Simulation summary

Within r2SCAN, SrYIrO6 (P-31c) is found to have a computed whole band gap of the insulating spin of 1.00 eV.
Ba3DyPu2O9 (P-3m1) was studied in r2SCAN, where its volume equals 17 Å³ per atom.
Within r2SCAN, Y3ScAs4 (#65) is found to have a mean Bader basin volume (Y) of 15.4 Å³, a mean Bader basin volume (Sc) of 11.7 Å³ and a mean Bader basin volume (As) of 32.9 Å³.
Sr2CoCuN (P4/mmm) was studied in r²SCAN + SOC, where its orbital moments (spins along c, Co) equals 0.033 μB and its orbital moments (spins along a, Co) equals 0.053 μB.